Computed values

Q: What does r2SCAN give for Sc3AsSe2 (Immm, no. 71)?
A: The mean Bader charge (Sc) is 1.62 e, the mean Bader charge (As) is -1.88 e and the mean Bader charge (Se) is -1.49 e.